Calculated properties

[transition-state theory on ωB97M-V//r2SCAN+rVV10] α-cristobalite SiO2(101) with 4.9 Q3 silanols (single Si-OH) per nm², reaction O-Ta(NMe2)4* + O3 → O-Ta(NMe2)3(NMeCH2-OOOH)* (oxidant's insertion; following O-H* + Ta(NMe2)5 → O-Ta(NMe2)4* + HNMe2; the grafted Ta is bonded to one O of the surface), periodic surface cell, 1.63 nm² (remark: not checked against measurements; a higher saddle may lie on the way; a spin crossing wasn't calculated; an electron probably moves on adsorption; one determinant describes ozone poorly; the surface has already gained unpaired spins): log10 k_ads→TS (k in s⁻¹) at 100 °C = 2.9, log10 k_ads→TS (k in s⁻¹) at 200 °C = 4.8, log10 k_ads→TS (k in s⁻¹) at 300 °C = 6.0, log10 k_ads→TS (k in s⁻¹) at 400 °C = 6.8
[transition-state theory on HSE06-D3(BJ)//r2SCAN+rVV10 with a CCSD(T) cluster correction] (0001) face of beta-Si3N4 carrying 6.0 OH and 6.0 NH groups per square nanometer, etch step (*N)2(*NH)SiF + HF(g) + HF(g) → (*N)(*NH)SiF2 + *NH + HF(g) (HF breaking the Si-N back bond (to *N), with a second HF as the proton's relay), supercell cross-section 1.50 nm² (remark: r2SCAN+rVV10 missed its lab check on barriers; the surface is metastable, as it has a lower form): log10 of the elementary-step rate constant in s⁻¹ from the adsorbed state at T = 25 °C = -11.7, log10 of the elementary-step rate constant in s⁻¹ from the adsorbed state at T = 250 °C = -1.7, log10 of the elementary-step rate constant in s⁻¹ from the adsorbed state at T = 600 °C = 3.6
[transition-state theory on r2SCAN+rVV10] Ge(111) whose outermost Ge atoms each hold one H, reaction Ge-H* + InMe3 → Ge-InMe2* + CH4 (ligand exchange on a hydrogen-ended surface), periodic surface cell, 1.25 nm² (remark: not checked against measurements): log10 k_ads→TS (k in s⁻¹) at 300 °C = 4.4, log10 k_ads→TS (k in s⁻¹) at 400 °C = 5.5